Simulation summary

Within PBE+U, CdZnMnO$_{4}$ (P4$_{1}$22, #91) is found to have an atomic volume of 12 Å^3/atom.

Within r2SCAN+rVV10, TaSnSe$_{4}$ (P2/m, #10) (remark: doubtful: it includes the strain energy of another functional's geometry) is found to have a formation energy per atom of -0.6 eV/atom.

CdLa$_{2}$P$_{2}$Te (P$\bar{6}$m2, #187) was studied in HSE06@PBE, where its theoretical band gap equals 1.8 eV.

Within r2SCAN+rVV10, CuSn$_{2}$ZnO$_{4}$ (P4mm, #99) (at 2 GPa) is found to have a lattice parameter a of 3.785 Å, a lattice constant c of 7.571 Å, a mass density of 6.590 g/cc, an average nearest-neighbor distance ⟨d$_{NN}$⟩ of 2.024 Å, a shortest O–neighbor distance in the first coordination shell of 1.923 Å and a largest O–ligand distance in the first coordination shell of 2.174 Å.

Sr3Fe2Al7 (R-3m) was studied in PBE, where its lattice parameter a equals 5.746 Å and its lattice constant c equals 26.21 Å.

NbW2MoC4 (Cmm2) was studied in PBE, where its lattice parameter a equals 5.700 Å, its b lattice parameter equals 5.897 Å, its lattice constant c equals 5.108 Å, its mass density equals 11.70 g/cc and its average nearest-neighbor distance ⟨d$_{NN}$⟩ equals 2.201 Å.

Within PBE, ZnAl$_{6}$SiN$_{8}$ (Pm, #6) is found to have a shortest Zn–neighbor distance in the first coordination shell of 2.039 Å and a largest Zn–ligand distance in the first coordination shell of 2.083 Å.

SnGe (P6$_{3}$/mmc, #194) (at 4 GPa) was studied in r2SCAN, where its density of states N(E) averaged over approximately E$_{F}$ ± 0.2 eV equals 0.502 states/eV per atom and its enthalpy difference with respect to the I$\bar{4}$m2 structure equals 45.68 meV per atom.